crystal; space group; theory; result
O3PoRa; No. 11; r²SCAN+rVV10; conduction-band effective mass 1.40 m₀
Y3AgC (yttrium silver carbide); No. 221; r²SCAN; total magnetic moment per atom 0.35 μ_B/atom
Ba7Tl3O2 (barium thallium oxide); No. 65; r²SCAN; "Vzz at the O nucleus -0.43 ×10²¹ V/m²; EFG asymmetry parameter η at the O site 0.57; O quadrupolar coupling constant CQ (absolute value) 0.267 MHz; highest O NQR frequency 0.076 MHz"
AsCsO4Pb; No. 11; r²SCAN; formation energy per atom -1.63 eV atom⁻¹